When NaLi3FeH6 in R-3m is calculated with r2SCAN, the computed E<sub>g</sub> is 2.0 eV.
We ran r2SCAN on NaAuSb<sub>2</sub>I<sub>8</sub> in C2/m, No. 12 and found that its computed E<sub>g</sub> is 1.5 eV.
When the lithium antimonide Li<sub>5</sub>Sb<sub>4</sub> in C2/m, No. 12 is calculated with r2SCAN+rVV10, the computed E<sub>g</sub> is 0.0 eV.
We ran HSE06 on K2CaSnCl6 in Fm-3m and found that its computed E<sub>g</sub> is 4.3 eV.
When AgNbO<sub>2</sub>F<sub>2</sub> in Pc, No. 7 is calculated with optB86b-vdW, the computed E<sub>g</sub> is 2.4 eV.
We ran HSE06 on RbSbSiO<sub>5</sub> in Pna2<sub>1</sub>, No. 33 and found that its computed E<sub>g</sub> is 4.9 eV.
When calcium chloride iodide in P2<sub>1</sub>3, No. 198 is calculated with G0W0 with spin-orbit coupling, the computed E<sub>g</sub> is 6.5 eV.
When GaTeCl in Pnnm, No. 58 is calculated with HSE06, the computed E<sub>g</sub> is 2.9 eV.
When the lutetium tin iodide Lu<sub>2</sub>SnI<sub>2</sub> in P-3m1, No. 164 is calculated with r2SCAN+rVV10, the computed E<sub>g</sub> is 0.0 eV.
We ran DD-RSH-CAM on K2NaBP2 in Immm and found that its computed E<sub>g</sub> is 2.4 eV.
When aluminum tantalate in C2/m, No. 12 is calculated with DD-r2SCANH with spin-orbit coupling, the computed E<sub>g</sub> is 7.1 eV.
When TiPN3 in Pmc21 (start: r²SCAN) is calculated with GW (G0W0 from r2SCAN), the computed E<sub>g</sub> is 1.9 eV.